First-principles data

According to r2SCAN on HSE06 geometries, Bi_Hf in m-hafnium oxide (charge 0, spin 1/2, about C1 symmetry, nucleus: O with 2 Hf at 2.02 to 2.12 Å and 1 Bi at 2.12 Å, 2.12 Å from the atom with the most spin) (remark: this charge is never the stable one; in a test radical the isotropic part was over 25% off the all-electron value) has an a_iso(¹⁷O) of -44.2 MHz and a uniaxial hyperfine constant b of the oxygen-17 nucleus (A∥ = a + 2b) of -18.7 MHz.